| Compound | Symmetry | Theory | Result |
|---|---|---|---|
| Ni₃(PO₄)₂ (nickel phosphate) | Cmce, #64 | HSE06 | maximum absolute site-projected moment within Ni spheres 1.74 μB |
| V₆Mo₅Ir | Immm, #71 | r2SCAN | elastic modulus c11 380 GPa; elastic modulus c12 152 GPa; elastic modulus c13 216 GPa; elastic modulus c22 449 GPa; elastic modulus c23 148 GPa; elastic modulus c33 387 GPa |
| Zn2PdO4 | P4122 | r2SCAN | shear modulus of elasticity 60.4 GPa; Young modulus 163 GPa; Poisson ratio (ν) 0.35; theoretical density 6.53 g cm⁻³; K 177 GPa; universal anisotropic index 0.21 |
| Ca2CoIn8 | P4/mmm | r2SCAN | cell volume per atom 24 Å^3/atom |